DFT results

| compound | system | theory | remark | result |
|---|---|---|---|---|
| dissociation of adsorbed Hf(NH) into Hf* and NH* on Hf/N-terminated HfN(100) | - | rev-vdW-DF2 | this method missed its lab check; the program warned about an electronic state | activation energy (E$_{a}$) relative to the adsorbed reactant state 2.36 eV |
| Σ5 (001) twist grain boundary in bcc Ta | - | RPBE | not checked against measurements; the cut leaves faces that lie above the crystal's plain ones | ideal work of separation 4.14 J/m2 |
| one Ca atom on free-standing monolayer h-BN with a four-atom hole (one B and its three neighbours) | at the transition state for passing through | r2SCAN+rVV10 | - | normal distance to the central plane of the 2D layer 0.00 Å; atoms-in-molecules (AIM) charge on Ca 1.35 e; site-projected moment of Ca (Hirshfeld scheme) 0.33 μB; total spin moment M$_{tot}$ 2 μB; shortest Ca–B interatomic distance 2.42 Å; shortest Ca–N interatomic distance 2.60 Å |
| gaseous OsS2 | name: osmium disulfide | ωB97M-V//ωB97X-D3(BJ) | - | anion relaxation energy (E$_{relaxed}$ − E$_{neutral}$ geometry) -0.33 eV |
| gaseous MoMeF4⁺ | singlet, cation of: tetrafluoro(methyl)molybdenum | ωB97X-D3(BJ) | a ground state's spin is unsure | r(Mo-C) 2.070 Å; length of the shortest bond between central Mo and ligand F 1.770 Å; longest Mo–F distance from the central atom to a ligand 1.794 Å; minimum C-Mo-F angle 82 °; largest carbon–molybdenum–fluorine bond angle 117 °; min ∠F-Mo-F 92 ° |
| phosphosilicate glass (PSG) with P:Si = 1:8 (Si$_{32}$P$_{4}$O$_{74}$ model) | one Xe atom, at one cell's lowest site, centred 3 Å from the nearest atom of the undisturbed glass, closest contact Xe to O 3.21 Å | PBE0-D3(BJ) on r2SCAN+rVV10 geometries | not checked against measurements; the glass is a bond-switching model | solution energy (relative to the free gas, negative if bound) -0.19 eV |
| pseudomorphic Ir on Al(111) | - | r2SCAN+rVV10 | this method missed its lab check on wetting | formation energy per atom of monolayer 1 relative to the unstrained bulk metal (negative = wetting) -0.28 eV; differential formation energy per atom of monolayer 2 (reference: unstrained bulk metal) 0.74 eV; differential formation energy per atom of monolayer 3 (reference: unstrained bulk metal) 0.01 eV; Δγ for the first monolayer, bulk-metal reference -0.64 J/m2; −E$_{ads}$ per atom for the first monolayer, relative to free atoms (positive = bound) 7.85 eV; subsurface burial energy of the first monolayer, per atom (negative if burial is favored) -0.91 eV |
| V_O–H complex with a single H in low-density a-InGaZnO$_{4}$ (density 5.24 g/cm³) | 24 sampled sites that can trap electrons, Fermi level at the conduction band minimum | r2SCAN meta-GGA | a learned potential made the glass; not checked against measurements | fraction of sites with stable charge state +1 100 % |